Q: What does RPBE//rev-vdW-DF2 give for the reaction cyclo[C(CF3)CHC(CF3)OSiHO]* → cyclo[C(CF3)CHC(CF3)OSiO]* + H* on Rh(111)?
A: The activation barrier from the adsorbed reactant is 0.06 eV.